First-principles data

rhombohedral tetraaluminium tricarbide, pressure: 5 GPa by PBEsol => volumetric strain -2.817 %